Sc2NbZn [P4/mmm], (110) face, 6.5-Å-thick slab
functional: BLYP
DOS within ~0.2 eV of EF: 1.081 states/eV per atom

Nb2RhAu2 [Immm]
functional: r2SCAN+SOC
DOS within ~0.2 eV of EF: 0.677 states/eV per atom

Fe2ZnAl [I-4m2]
functional: PBEsol+SOC
DOS within ~0.2 eV of EF: 0.713 states/eV per atom
max. atomic spin moment ms: 2.255 μB
magnitude of the largest atomic orbital magnetic moment: 0.085 μB

Mg2Rh [I4/mmm], (110) face, 4.5-Å-thick slab
functional: v2-sregTM
DOS within ~0.2 eV of EF: 0.696 states/eV per atom

Nb4VSn2 [R-3m]
functional: PBEsol
DOS within ~0.2 eV of EF: 0.751 states/eV per atom
DOS spin polarization near EF: 29.60 %
shear modulus (VRH average): 67.05 GPa
Young's modulus (Voigt–Reuss–Hill average): 176.0 GPa
elastic constant C11: 255.9 GPa
elastic constant C12: 126.7 GPa

V2CoNiSi2 [R-3m]
functional: PBEsol
DOS within ~0.2 eV of EF: 0.929 states/eV per atom
DOS spin polarization near EF: 48.76 %
shear modulus (VRH average): 59.74 GPa
Young's modulus (Voigt–Reuss–Hill average): 161.7 GPa
elastic constant C11: 246.5 GPa
elastic constant C12: 152.5 GPa

TiCuAl [P-6m2], (11-20) face, 10.5-Å-thick slab
functional: LDA
DOS within ~0.2 eV of EF: 1.050 states/eV per atom

Si3CSn2 [Cm]
functional: MS1
DOS within ~0.2 eV of EF: 0.040 states/eV per atom

V7Cr [I4/mmm]
functional: OFR2
DOS within ~0.2 eV of EF: 1.627 states/eV per atom

V4WIr5 [P4/mmm], (110) face, 3.9-Å-thick slab
functional: HISS
remark: doubtful
DOS within ~0.2 eV of EF: 0.675 states/eV per atom

In2Te [P-3m1]
functional: HSE06
DOS within ~0.2 eV of EF: 0.260 states/eV per atom
average vF: 8.253 10⁵ m/s

HfTa2C2 [Immm], (010) surface, 6.5 Å film
functional: WC
DOS within ~0.2 eV of EF: 0.452 states/eV per atom

CuIn [I4/m], (100) face, 9.4-Å-thick slab
functional: r2SCAN
DOS within ~0.2 eV of EF: 0.454 states/eV per atom

TiTaW [P3m1], (11-20) surface, 4.5 Å film
functional: vdW-DF
DOS within ~0.2 eV of EF: 1.550 states/eV per atom

Y2GaTe [Cmcm], (001) face, 10.3-Å-thick slab
functional: PBEsol
DOS within ~0.2 eV of EF: 0.710 states/eV per atom

RuPt5 [P4/mmm], (110) face, 7.7-Å-thick slab
functional: v2-sregTM
DOS within ~0.2 eV of EF: 1.373 states/eV per atom

YAsO [Imm2], (100) surface, 7.8 Å film
functional: r2SCAN
DOS within ~0.2 eV of EF: 0.115 states/eV per atom

Ti2ZnAl [P4/mmm]
functional: LDA
DOS within ~0.2 eV of EF: 0.970 states/eV per atom
average vF: 2.630 10⁵ m/s

Ag9Cu [P4/mmm]
functional: PBEsol
DOS within ~0.2 eV of EF: 0.278 states/eV per atom
shear modulus (VRH average): 38.56 GPa
Young's modulus (Voigt–Reuss–Hill average): 104.7 GPa
elastic constant C11: 186.8 GPa
elastic constant C12: 71.93 GPa
elastic constant C13: 109.8 GPa

Nb2W3Mo4 [P-3m1], (0001) face, 16.6-Å-thick slab
functional: r2SCAN+SOC
DOS within ~0.2 eV of EF: 0.591 states/eV per atom

VAu3 [P4/nmm], (110) face, 8.8-Å-thick slab
functional: r2SCAN
remark: doubtful: the cell isn't fully relaxed
DOS within ~0.2 eV of EF: 0.459 states/eV per atom
DOS spin polarization near EF: 26.93 %
max. atomic spin moment ms: 1.954 μB

oP10-iron tetraboride, (010) face, 5.3-Å-thick slab
functional: r2SCAN
DOS within ~0.2 eV of EF: 0.330 states/eV per atom
DOS spin polarization near EF: -20.37 %
max. atomic spin moment ms: 1.259 μB

LaRhGe [P63/mmc], (11-20) face, 6.4-Å-thick slab
functional: optB88-vdW
DOS within ~0.2 eV of EF: 1.012 states/eV per atom

ZrCuGeAs [P4/nmm], (100) surface, 9.2 Å film
functional: PBEsol
DOS within ~0.2 eV of EF: 0.442 states/eV per atom

Sc2HfGa [P4/mmm], (110) face, 9.0-Å-thick slab
functional: WC
DOS within ~0.2 eV of EF: 1.245 states/eV per atom

NaPoSe2 [I41/amd]
functional: r2SCAN+D3(BJ)+SOC
DOS within ~0.2 eV of EF: 0.240 states/eV per atom

LiYCu2P2 [P-3m1], (10-10) surface, 10.2 Å film
functional: optB88-vdW
DOS within ~0.2 eV of EF: 0.119 states/eV per atom

HfTiCoIn [P4mm], (110) face, 8.4-Å-thick slab
functional: PBEsol
DOS within ~0.2 eV of EF: 0.952 states/eV per atom
max. atomic spin moment ms: 0.000 μB

BaLaPd2Sb2 [P-3m1], (11-20) face, 9.1-Å-thick slab
functional: PBEsol
remark: doubtful
DOS within ~0.2 eV of EF: 0.588 states/eV per atom

TiV2C [Cmcm], (010) surface, 13.0 Å film
functional: PBEsol
DOS within ~0.2 eV of EF: 0.859 states/eV per atom

Mo3CoNi2Si3 [Imm2]
functional: r2SCAN
DOS within ~0.2 eV of EF: 0.796 states/eV per atom

Sr3ZnIn [Cmcm]
functional: HSE06
DOS within ~0.2 eV of EF: 0.549 states/eV per atom